Calculated properties

r2SCAN meta-GGA gives an O atom (bonded to 1 Ga and 3 Zn; to 1 In, 1 Ga and 2 Zn without the defect; 2.46 Å from the defect) at interstitial H (charge -1; as a hydroxyl; nearest metals Zn at 2.3 Å, Ga at 2.4 Å, Zn at 2.6 Å, Ga at 2.7 Å and Zn at 2.7 Å) in a-InGaZnO4 (remark: not checked against measurements; a learned potential made the glass; the structure isn't a minimum in HSE06; it may ionize in a larger cell; metals trap two of the electrons, and in HSE06 such forms are almost never as stable as charge +1; includes a lasting rearrangement of the glass; without the cell's charged background, about 0.2 eV higher per unit of positive charge; with the core hole its sign may differ) an O 1s BE shift (initial state only) vs. mean O BE of the defect-free film of -0.45 eV and an initial-state contribution to the O 1s binding energy shift, referenced to the same atom with no defect present of 0.04 eV. r2SCAN meta-GGA predicts that an O atom (bonded to 4 In; 2.78 Å from the defect) at an O vacancy holding one H (charge +1; as H on metal; the missing O was bonded to 3 In; nearest metals In at 2.0 Å, In at 2.1 Å, In at 2.8 Å, In at 3.3 Å and In at 3.7 Å) in amorphous In-Zn oxide (In:Zn = 2:1) (remark: not checked against measurements; a learned potential made the glass; without the cell's charged background, about 0.2 eV higher per unit of positive charge; with the core hole its sign may differ) has an O 1s BE shift (initial state only) vs. mean O BE of the defect-free film of 0.85 eV and an initial-state contribution to the O 1s binding energy shift, referenced to the same atom with no defect present of 0.11 eV. r2SCAN meta-GGA gives an O atom (bonded to 3 In and 1 Ga; 3.16 Å from the defect) at an O vacancy (charge +2; the missing O was bonded to 2 In and 1 Ga; nearest metals Ga at 1.9 Å, In at 2.2 Å, In at 2.2 Å, In at 3.4 Å and In at 3.8 Å) in amorphous mixed oxide of indium, gallium and zinc in the atomic proportions 3:1:1 (remark: not checked against measurements; a learned potential made the glass; includes a lasting rearrangement of the glass; without the cell's charged background, about 0.2 eV higher per unit of positive charge; with the core hole its sign may differ) an O 1s BE shift (initial state only) vs. mean O BE of the defect-free film of 1.16 eV and an initial-state contribution to the O 1s binding energy shift, referenced to the same atom with no defect present of 0.30 eV. r2SCAN meta-GGA gives an O atom (bonded to 1 Ga and 2 Zn; 3.67 Å from the defect) at an O vacancy (charge +2; the missing O was bonded to 1 Ga and 2 Zn; nearest metals Zn at 2.4 Å, Zn at 2.6 Å, Ga at 2.8 Å, Ga at 3.4 Å and Ga at 3.4 Å) in amorphous mixed oxide of indium, gallium and zinc in the atomic proportions 1:3:2 (remark: not checked against measurements; a learned potential made the glass; without the cell's charged background, about 0.2 eV higher per unit of positive charge; with the core hole its sign may differ) an O 1s BE shift (initial state only) vs. mean O BE of the defect-free film of -0.18 eV and an initial-state contribution to the O 1s binding energy shift, referenced to the same atom with no defect present of -0.04 eV.